Calculations on Sn_Al at a c-type screw threading dislocation in AlN in P6<sub>3</sub>mc, No. 186 (Burgers vector [0001], line along [0001], lowest core structure found, one defect per 10.0 Å of line) with r²SCAN yield a distance from Sn to its nearest atom (at the core, charge +1) of 2.18 Å, a Löwdin charge of Sn (at the core, charge +1) of 1.44 e, a distance of its best site from the core's centre (charge +1) of 1.9 Å and an excess Voronoi volume of its best site in the clean core (charge +1) of 18.8 %. Calculations on an extra Sn atom in organosilicate glass (SiCOH) with one methyl group to three Si (charge +2, mean over cells' lowest sites) with r²SCAN (remark: this method missed its lab check; the glass is a bond-switching model) yield a distance from Sn to its nearest atom of 2.30 Å. Calculations on substitutional Sn on the Si site at the core of a vacancy-type Frank partial in Si in Fd-3m, No. 227 (Burgers vector 1/3⟨111⟩, line along ⟨110⟩, fault plane (111), core structure: 5/7 ring, with every atom fourfold, one defect per 15.4 Å of line) with r²SCAN yield a distance from Sn to its nearest atom (in the bulk, charge 0) of 2.53 Å, a Löwdin charge of Sn (in the bulk, charge 0) of 0.17 e and a relaxation volume (in the bulk, charge 0) of 11.8 Å³.